{"compound": "ScAgSrSe₂S", "space_group": "Cmcm", "method": "r2SCAN meta-GGA", "Ag a-axis RMS displacement at 298 K [angstrom]": 0.130, "rms vibrational amplitude of Ag in the b direction at 298 K [angstrom]": 0.121, "rms displacement of Ag along c at 298 K [angstrom]": 0.114, "Sr a-axis RMS displacement at 298 K [angstrom]": 0.097, "rms vibrational amplitude of Sr in the b direction at 298 K [angstrom]": 0.106, "rms displacement of Sr along c at 298 K [angstrom]": 0.133}